crystal & system & theory & remark & result \\
\hline
the aqueous cleavage of the Al-P bond of AlCl2(H2O)-PH2 (a cluster model of AlP) by HBr & 3 further explicit waters, etchant at 1 mol/L, its parts already together, a path on which the metal first binds the new group & LC-ωPBE-D3(BJ)/SMD//B3LYP-D4 & this method missed its lab check; the change with temperature is unreliable; the metal has fewer neighbors than in many solids, so may react far more easily than its film; the metal may hold too few waters; ωB97M-V's barriers on metals are below measured ones & log10(k_Eyring/s⁻¹) per bond at 80 °C with 1 mol/L pre-associated etchant 6.2 \\
reaction Si(OH)3-SiH(SiH3)2 + HF2⁻ (Si-Si cleavage, aqueous, Si cluster model) & 3 extra explicit H2O, [etchant] = 1 M, associative pathway & PBE0-D3(BJ)/SMD//B3LYP-D4 & this method missed its lab check; the change with temperature is unreliable & log₁₀(k_TST/s⁻¹) per bond (80 °C, [etchant] = 1 M) 3.8 \\
aqueous cleavage of the Sn-O bond of Sn(CH3)2(OH)-OSn(OH)2CH3 (a cluster model of a tin-oxo resist) by water & 3 extra explicit H2O, pure water, hydrolysis reaction & LC-ωPBE-D3(BJ)/SMD//B3LYP-D4 & this method missed its lab check; the change with temperature is unreliable; rough, as its top isn't a saddle; the metal has fewer neighbors than in many solids, so may react far more easily than its film; the metal may hold too few waters; ωB97M-V's barriers on metals are below measured ones; forms with a further bridge, which can be much lower, were left out & log10 of the Eyring rate constant per bond (s⁻¹) in pure water at 80 °C 8.2; log10 of the Eyring rate constant per bond (s⁻¹) in pure water at 160 °C 7.4 \\
aqueous cleavage of the Sn-O bond of Sn(OH)3-OSn(OH)2CH3 (a cluster model of a tin-oxo resist) by F⁻ & microsolvated by 3 extra waters, 1 mol/L etchant, metal binds the entering ligand first & LC-ωPBE-D3(BJ)/SMD//B3LYP-D4 & this method missed its lab check; the change with temperature is unreliable; the metal has fewer neighbors than in many solids, so may react far more easily than its film; the metal may hold too few waters; ωB97M-V's barriers on metals are below measured ones; forms with a further bridge, which can be much lower, were left out & log₁₀(k_TST/s⁻¹) per bond (80 °C, [etchant] = 1 M) 6.5 \\
the aqueous cleavage of the In-P bond of InCl2(H2O)-PH2 (a cluster model of InP) by acid hydrolysis with H3O⁺ & 3 further explicit waters, etchant at 1 mol/L, hydrolysis & r²SCAN-D4/SMD//B3LYP-D4 & this method missed its lab check; the change with temperature is unreliable; the metal has fewer neighbors than in many solids, so may react far more easily than its film; the metal may hold too few waters; ωB97M-V's barriers on metals are below measured ones & log₁₀(k_TST/s⁻¹) per bond (80 °C, [etchant] = 1 M) 3.6; log₁₀(k_TST/s⁻¹) per bond (160 °C, [etchant] = 1 M) 3.5 \\
the aqueous cleavage of the Si-N bond of Si(NH2)(OH)2-NHSiH3 (a cluster model of silicon nitride) by HF with H3O⁺ & 3 further explicit waters, etchant at 1 mol/L, its parts already together, associative path & r²SCAN-D4/SMD//B3LYP-D4 & this method missed its lab check; the change with temperature is unreliable; probably overstates the barrier, as another protonated group would leave first; rough, as its top isn't a saddle; ωB97M-V's Si-N barriers are far below those from measured etch rates & log10(k_Eyring/s⁻¹) per bond at 80 °C with 1 mol/L pre-associated etchant 9.8 \\
GeH(GeH3)2-GeH3 as a germanium cluster model, Ge-Ge bond oxidized by H2O2(aq) with NH3(aq) & one-step oxidation by 1 molar preassociated etchant with 3 added explicit waters & ωB97M-V/C-PCM//B3LYP-D4 & this method missed its lab check; the change with temperature is unreliable; ωB97M-V's barriers for Ge and SiGe are far above those from measured etch rates & log10(k_Eyring/s⁻¹) per bond at 80 °C with 1 mol/L pre-associated etchant -10.1 \\
the aqueous cleavage of the Ga-P bond of Ga(OH)2(H2O)-PH2 (a cluster model of GaP) by H3PO4 & 2 further explicit waters, etchant at 1 mol/L, a path on which the metal first binds the new group & ωB97M-V/C-PCM//B3LYP-D4 & this method missed its lab check; the change with temperature is unreliable; the metal has fewer neighbors than in many solids, so may react far more easily than its film; the metal may hold too few waters; ωB97M-V's barriers on metals are below measured ones & log₁₀(k_TST/s⁻¹) per bond (80 °C, [etchant] = 1 M) 2.9; log₁₀(k_TST/s⁻¹) per bond (160 °C, [etchant] = 1 M) 4.7 \\
Si-C bond cleavage of the SiF3-CH2F cluster by the HF2⁻ anion in aqueous solution (pristine or plasma-exposed low-k film model) & 3 extra explicit H2O, [etchant] = 1 M, associative pathway & PBE0-D3(BJ)/SMD//B3LYP-D4 & this method missed its lab check; the change with temperature is unreliable & log₁₀(k_TST/s⁻¹) per bond (80 °C, [etchant] = 1 M) -2.3 \\
aqueous oxidation of the Si-As bond of SiH2(OH)-AsH2 (a cluster model of arsenic-doped silicon) by peracetic acid with HF & multi-step oxidation pathway, 3 extra explicit waters, 1 mol L⁻¹ pre-associated etchant & LC-ωPBE-D3(BJ)/SMD//B3LYP-D4 & this method missed its lab check; the change with temperature is unreliable & log10(k_Eyring/s⁻¹) per bond at 80 °C with 1 mol/L pre-associated etchant -3.3 \\
acid hydrolysis of the Mo–O bond in the MoO3 cluster model MoO2(OH)-OMoO2OH by aqueous H3O⁺ & etchant at 1 mol/L, no additional explicit waters, hydrolysis path & PBE0-D3(BJ)/SMD//B3LYP-D4 & this method missed its lab check; the change with temperature is unreliable; rough, as its top isn't a saddle; the metal has fewer neighbors than in many solids, so may react far more easily than its film; the metal may hold too few waters; with so few waters the barrier may be far off; ωB97M-V's barriers on metals are below measured ones; forms with a further bridge, which can be much lower, were left out & log₁₀(k_TST/s⁻¹) per bond (80 °C, [etchant] = 1 M) 5.4; log₁₀(k_TST/s⁻¹) per bond (160 °C, [etchant] = 1 M) 5.5 \\
oxidation of the Ge–Si bond in the SiGe cluster model GeH2(SiH3)-SiH3 by Br2 in aqueous solution & extra explicit H2O: 3, etchant: 1 mol/L, mechanism: one-step oxidation & PBE0-D3(BJ)/SMD//B3LYP-D4 & this method missed its lab check; the change with temperature is unreliable; ωB97M-V's barriers for Ge and SiGe are far above those from measured etch rates & log₁₀(k_TST/s⁻¹) per bond (80 °C, [etchant] = 1 M) -0.6 \\